HSE06 hybrid DFT predicts that Pb4SSe2Te [Cccm] (remark: doubtful) has an extinction coefficient at 589 nm of 1.278. HSEsol predicts that LaLu5Ni2Ru4 [I4/mmm] has a cell volume per atom of 18.2 Å^3/atom. HSE06 hybrid DFT gives Au2CuGa [P4/mmm] a near-Fermi-level density of states (DOS, window half-width ≈ 0.2 eV) of 0.215 states/eV per atom and a ⟨vF⟩ of 13.62 10⁵ m/s. GGA-PBEsol predicts that CuMoZn2 [I4/mmm] has a cell volume per atom of 13.6 Å^3/atom. r2SCAN meta-GGA gives Ni2Si [Pnma] (+2% uniaxial strain along [010]) a maximum first-shell bond length around silicon of 2.646 Å and an average Poisson strain of -0.722 %. GGA-PBEsol gives PoTi [P63/mmc] (remark: without LO-TO splitting) a highest optical phonon frequency at Γ of 215 cm-1. DD-r2SCANH gives O8Se3Te [Pm] (+1% [010] uniaxial strain) a calculated direct band gap of 5.660 eV and a median optical transition energy E_med of 9.073 eV. r2SCAN meta-GGA gives Co2Cu5Ni5 [C2/m] a cell volume per atom of 11.0 Å^3/atom. GGA-PBEsol predicts that BaCaO6Ru2 [Pmn21] (at p = 2.5 GPa) has a near-Fermi-level density of states (DOS, window half-width ≈ 0.4 eV) of 0.802 states/eV per atom. r2SCAN+rVV10 predicts that GeMnSe4 [C2/m] (spins antiparallel between neighbouring (010) planes) has a near-Fermi-level density of states (DOS, window half-width ≈ 0.4 eV) of 0.284 states/eV per atom, a maximum local spin moment of 3.251 Bohr magnetons and an energy referenced to the solution from a ferromagnetic initial guess of 3.10 meV per Mn atom. r2SCAN meta-GGA gives LiO8Ta3 [P21/c] (remark: doubtful: two programs disagree under PBEsol) a me* of 1.76 m_0. PBEsol+SOC gives AgAuCeGa2 [P4/nmm] a total magnetic moment per atom of 0.14 μB per atom. PET-OMat-S (machine-learned potential) predicts that GaIn4N5 [I-4] has a bulk modulus K of 127 GPa. PET-OMat-S (machine-learned potential) predicts that HfO2 [P42/nmc] (-0.8% [110] uniaxial strain) has a strain-induced change in total energy of 0.957 meV/atom and a uniaxial stress σ (positive in tension) of -3.419 GPa. MACE-MPA-0+D3(BJ) (machine-learned potential) predicts that CdGePSb [P1] (P1 order with 58% unlike pairs) has a bulk modulus K of 56 GPa. sX-LDA predicts that LaSi2SrZn2 [P-3m1] (+0.75% equibiaxial strain in (0001)) has a calculated VBM–CBM gap of 0.00 eV.